TM run on SnAu3Rb (space group R3m, rhombohedral) finished: V/N = 27.1 Å3/atom
MACE-MPA-0+D3(BJ) (machine-learned potential) run on In2Ga4Te3S3 (space group Cm) finished: V/N = 26.4 Å3/atom
PBEsol run on CuZrGe (space group P4/nmm, tetragonal) finished: V/N = 15.9 Å3/atom
r2SCAN run on Ga2ZnSe3Te (space group C2, monoclinic) finished: V/N = 25.9 Å3/atom
r2SCAN run on HgAg3Nb6 (space group Amm2, orthorhombic) finished: V/N = 18.0 Å3/atom
r2SCAN run on BaPt3As (space group Cmcm) finished: V/N = 20.4 Å3/atom
r2SCAN run on PtNi4Pd4 (space group I4/mmm, tetragonal) finished: V/N = 13.2 Å3/atom
rVV10 run on YInSe3 (space group P3m1) finished: V/N = 29.6 Å3/atom
HSE06 run on CsRbHCl (space group R3m) finished: V/N = 35.4 Å3/atom
PBEsol run on CuPt4 (space group R-3m, rhombohedral) finished: V/N = 14.4 Å3/atom
r2SCAN run on Al2Ca4N (space group I41/amd, tetragonal) finished: V/N = 23.9 Å3/atom
r2SCAN+D3(BJ)-ATM run on WTa2ZrC4 (space group R3m, rhombohedral) finished: V/N = 11.2 Å3/atom
PET-MAD-S 1.6 (machine-learned potential) run on Sr2PtH6 (space group Cmce) finished: V/N = 12.1 Å3/atom
r2SCAN run on V2CdCaO7 (space group C2, monoclinic) finished: V/N = 14.4 Å3/atom
r2SCAN+D4 run on Ag6AsPO6 (space group R3) finished: V/N = 13.6 Å3/atom
SevenNet-l3i5 (machine-learned potential) run on Zn4MgSeS4 (space group Cm, monoclinic) finished: V/N = 21.5 Å3/atom